DFT results

We ran RPBE on Cl at a vacancy of W near W on Si's site in W₅Si₃ in I4/mcm (replacing one 8h Si atom) (remark: not checked against measurements) and found that its formation energy relative to that of Cl on Si's site, at the 8h Si site is -0.28 eV.